cubic cadmium selenide (space group F-43m, #216), (110) slab, 8.6 Å thick film / PBE+D3(BJ) (remark: doubtful: it includes the strain energy of another functional's geometry) / surface energy: 0.4 J m⁻²
Sn2S3Se (space group Cm), sheet, 2 layers / r2SCAN+D3(BJ) (remark: doubtful) / E<sub>vac</sub> − E<sub>CBM</sub>: 5.4 eV
NbMoB4 (space group P6/mmm) / PBEsol / lattice parameter along the a axis: 3.076 Å / lattice parameter c: 6.473 Å
C11b Ni<sub>2</sub>Ta, substitutional Ti impurity at the Ta site (Ti<sub>Ta</sub>), dopant: Ti, 20% / LDA / N(E) within ~0.4 eV of E<sub>F</sub>: 0.488 states/eV per atom